Calculated properties

At the PBE+D3 level, the (010) surface of SnGe2N4 (P21/m) (4.8 Å film) shows an electron affinity of 5.93 eV.